- Zn5S2Se2Te (space group R3m, #160), +1.5% (10-10) biaxial strain: DFT (r2SCAN) energy relative to the unstrained cell 3.768 meV/atom, mean in-plane stress, positive in tension 1.759 GPa
- BeS (beryllium sulfide) (space group P-3m1, #164), -3% (0001) biaxial strain: rVV10 energy relative to the unstrained cell 20.97 meV/atom, mean in-plane stress, positive in tension -7.143 GPa
- GaAl3As3Sb (space group P3m1), +1.2% biaxial strain in the (0001) plane: GFN1-xTB (tight binding) energy relative to the unstrained cell 2.619 meV/atom, mean in-plane stress, positive in tension 1.478 GPa
- w-BN (space group P63mc), -2.4% uniaxial strain along [11-20]: DFT (r2SCAN) energy relative to the unstrained cell 10.94 meV/atom, uniaxial stress, positive in tension -24.66 GPa
- RbLiWO4 (space group I-4, #82), -3.6% [001] uniaxial strain: DFT (r2SCAN) energy relative to the unstrained cell 2.018 meV/atom, uniaxial stress, positive in tension -1.049 GPa
- SrBi2O4 (space group R-3m, #166), +4.5% [11-20] uniaxial strain: rVV10 energy relative to the unstrained cell 4.611 meV/atom, uniaxial stress, positive in tension 1.661 GPa
- Heusler NbRu2Al, -0.8% [001] uniaxial strain: hybrid DFT (HSE06) energy relative to the unstrained cell 1.162 meV/atom, uniaxial stress, positive in tension -3.255 GPa
- Cu2InGaSe2Te2 (space group C2), +1.5% biaxial strain in the (001) plane: DFT (PBEsol) energy relative to the unstrained cell 3.599 meV/atom, mean in-plane stress, positive in tension 1.507 GPa
- Pb3SnSTe3 (space group R3m, #160), +2% [0001] uniaxial strain: r2SCAN+rVV10 energy relative to the unstrained cell 1.556 meV/atom, uniaxial stress, positive in tension 0.733 GPa
- KHg2InSe4 (space group I222, #23), [100]–[010] shear strain: +1.5%: DFT (PBEsol) energy relative to the unstrained cell 0.282 meV/atom, shear stress 0.201 GPa
- CsCuS (space group Cmcm, #63), +2.4% [010] uniaxial strain: DFT (r2SCAN) energy relative to the unstrained cell 1.438 meV/atom, uniaxial stress, positive in tension 0.560 GPa
- Sr2CaIn3Bi6 (space group C2/m), +3% shear strain between [001] and [010]: PET-OMat-S (machine-learned potential) energy relative to the unstrained cell 1.050 meV/atom, shear stress 0.351 GPa
- Cs2LiAlCl6 (space group Fm-3m), +1.5% biaxial strain in the (111) plane: vdW-DF-cx energy relative to the unstrained cell 2.170 meV/atom, mean in-plane stress, positive in tension 0.896 GPa
- Cu2B2S3Se (space group C2, #5), +1% (001) biaxial strain: PET-OMat-S (machine-learned potential) energy relative to the unstrained cell 1.791 meV/atom, mean in-plane stress, positive in tension 1.871 GPa
- AgCuIn2Te4 (space group I-42m, #121), +2% (001) biaxial strain: DFT (r2SCAN) energy relative to the unstrained cell 3.842 meV/atom, mean in-plane stress, positive in tension 0.940 GPa
- WO2 (tungsten dioxide) (space group Fm-3m, #225), -0.5% (001) biaxial strain: PET-MAD-S 1.6 (machine-learned potential) energy relative to the unstrained cell 0.894 meV/atom, mean in-plane stress, positive in tension -3.034 GPa